Simulation summary

1. Pd₃C₂ (P31m): DFT (r2SCAN) ρ_calc 8.58 g/cm^3, energy above the lowest-energy combination of other phases 184 meV/atom, energy of cohesion 5.32 eV atom⁻¹, DOS at EF 0.83 per eV per atom
2. AlTaWO₇ (P1): r²SCAN+rVV10 ρ_calc 7.80 g/cm^3, energy above the lowest-energy combination of other phases 50 meV/atom, energy of cohesion 6.88 eV atom⁻¹
3. Cu₂RuS₃ (Cc): r²SCAN+rVV10 ρ_calc 5.18 g/cm^3, energy above the lowest-energy combination of other phases 173 meV/atom, energy of cohesion 4.34 eV atom⁻¹, DOS at EF 0.09 per eV per atom
4. Cu₇MgRh₆O₁₄ (R3̄): DFT (r2SCAN) ρ_calc 6.70 g/cm^3, energy above the lowest-energy combination of other phases -5 meV/atom, energy of cohesion 4.58 eV atom⁻¹, DOS at EF 0.37 per eV per atom
5. IrAlH₆ (P312): DFT (r2SCAN) ρ_calc 4.54 g/cm^3, energy above the lowest-energy combination of other phases 29 meV/atom, energy of cohesion 3.32 eV atom⁻¹
6. Mn₃C₆N₈S₃ (P6̄): r²SCAN+rVV10 ρ_calc 2.56 g/cm^3, energy above the lowest-energy combination of other phases 327 meV/atom, energy of cohesion 5.23 eV atom⁻¹
7. Mn₂FeSn (P4/mmm): DFT (r2SCAN) ρ_calc 7.71 g/cm^3, energy above the lowest-energy combination of other phases 56 meV/atom, energy of cohesion 3.58 eV atom⁻¹, DOS at EF 0.59 per eV per atom
8. Ba₃FeTiN₄ (C2/m): DFT (r2SCAN) ρ_calc 5.18 g/cm^3, energy above the lowest-energy combination of other phases 27 meV/atom, energy of cohesion 4.88 eV atom⁻¹
9. Li₇Mn₂₀O₄₀ (Cm): r²SCAN+U ρ_calc 4.23 g/cm^3, energy above the lowest-energy combination of other phases 29 meV/atom
10. WNi₃ (Pmmn), no spin: DFT (r2SCAN) ρ_calc 12.91 g/cm^3, energy of cohesion 5.55 eV atom⁻¹, DOS at EF 0.631 per eV per atom
11. ZnAu₃GaSe₄ (P4/nmm): r²SCAN+rVV10 ρ_calc 8.21 g/cm^3, energy above the lowest-energy combination of other phases 264 meV/atom, energy of cohesion 3.15 eV atom⁻¹, DOS at EF 0.17 per eV per atom
12. ScWCu₂C (C2/m): DFT (r2SCAN) ρ_calc 9.27 g/cm^3, energy above the lowest-energy combination of other phases 72 meV/atom, energy of cohesion 5.71 eV atom⁻¹, DOS at EF 0.33 per eV per atom